First-principles data

At the DFT-r2SCAN level, Rh2Ni in P-3m1 shows a calculated band gap of 0.00 eV. According to MS-PBEl, hexagonal RhTiP (10-10) in P-62m (10.8 Å film) has a calculated band gap of 0.00 eV. At the DFT-HSE06 level, NaLi2Ca6N3Te3 in C2/m shows a calculated band gap of 1.26 eV. At the DFT-HSE06 level, the (110) surface of Ca2Pd2In3 in C2/m (8.0 Å film) shows a calculated band gap of 0.00 eV. According to DFT-HSE06, tetragonal Sn2Pb3SeTe4 in I4/mmm has a calculated band gap of 0.37 eV. According to DFT-PBEsol, orthorhombic LaTiO3 in Pnma has a calculated band gap of 0.00 eV. When it is measured, the band gap is 0.2 eV (orthorhombic perovskite, Mott gap). According to DFT-HSE06, rhombohedral AlTa3Nb2 in R-3m has a calculated band gap of 0.00 eV. At the DFT-PBEsol level, the (11-20) surface of B5PAs3Sb in R3m (5.1 Å film) shows a calculated band gap of 0.00 eV. According to DFT-HSE06, tetragonal Ga2V3 (100) in P4/mbm (6.5 Å film) has a calculated band gap of 0.00 eV. At the HSE12 level, orthorhombic AlCoTi (010) in Cmcm (10.4 Å film) shows a calculated band gap of 0.00 eV. At the TM level, trigonal WTa2 (10-11) in P-3m1 (9.2 Å film) shows a calculated band gap of 0.00 eV. According to rVV10, the (001) surface of ReTe2 in Pa-3 (13.1 Å film) has a calculated band gap of 0.00 eV. At the BEEF-vdW level, Ti4Co in I4/m shows a calculated band gap of 0.00 eV. According to DFT-HSE06, tetragonal Ti2CaSrO6 (100) in I-42m (5.4 Å film) has a calculated band gap of 4.76 eV. At the DFT-PBEsol level, tetragonal SmB2C2 in P4/mbm shows a calculated band gap of 0.00 eV. At the mTASK level, a sheet of triclinic Bi3Sb3S2Te7 in P1 (2 layers) shows a calculated band gap of 1.03 eV.